Simulation summary

SrAg8Ga4 (C2/m, no. 12) | PBEsol+D3(BJ) | DOS within ~0.4 eV of EF 0.314 states/eV per atom
Ti3Nb2Al2 (R-3m, no. 166), neutral missing niobium atom (v_{Nb}), 28-atom simulation cell | DFT (LDA) | DOS within ~0.4 eV of EF 1.099 states/eV per atom
Hf3Ta2S2Se8 (Cm), neutral Ta vacancy (next to 1 S and 5 Se), 30-atom cell | rVV10 (remark: doubtful: it relaxed to a cell whose proportions differ from the given one's by over 8%) | DOS within ~0.4 eV of EF 0.281 states/eV per atom
Ti5Ge3 (P6_3/mcm, no. 193), gold incorporated on the titanium sublattice (Au_{Ti}) (15-fold site), 1 out of 20 | r2SCAN+D3(BJ) | DOS within ~0.4 eV of EF 0.649 states/eV per atom
ZrW4O12 (I4/mmm, no. 139), tantalum incorporated on the tungsten sublattice (Ta_{W}), 1 out of 8 | rSCAN | DOS within ~0.4 eV of EF 0.258 states/eV per atom
SrMg5Zn2 (Immm, no. 71), indium incorporated on the magnesium sublattice (In_{Mg}) (10-fold site), 1 out of 15 | HISS | DOS within ~0.4 eV of EF 0.393 states/eV per atom
Mg5Sc4 (I4/mmm, no. 139), neutral missing magnesium atom (v_{Mg}) (next to 6 Mg and 6 Sc), 27-atom simulation cell | r2SCAN+rVV10 (remark: doubtful: the average over energy may be far from the value at the Fermi level itself, and can even change the other way) | DOS within ~0.4 eV of EF 0.943 states/eV per atom
LaRh3In4 (Im-3m) | LAK | DOS within ~0.4 eV of EF 1.055 states/eV per atom
Ca2Co3O8 (C2/m, no. 12), iron incorporated on the cobalt sublattice (Fe_{Co}) (site 1 of 2), 1 out of 6 | mTASK | DOS within ~0.4 eV of EF 0.221 states/eV per atom | spin polarization near the Fermi level -36.48 % | net spin magnetic moment per cell 22.99 μB | max. atomic spin moment ms 3.281 μB
Ta5Ni8 (R-3m, no. 166) | DFT (r2SCAN) | DOS within ~0.4 eV of EF 0.760 states/eV per atom
HoPdBi (F-43m) | HSEsol | DOS within ~0.4 eV of EF 1.433 states/eV per atom | spin polarization near the Fermi level -73.05 % | max. atomic spin moment ms 3.462 μB
Fe2Ni10AsP (I4/mmm) | WC | DOS within ~0.4 eV of EF 0.633 states/eV per atom | spin polarization near the Fermi level -34.85 % | max. atomic spin moment ms 3.054 μB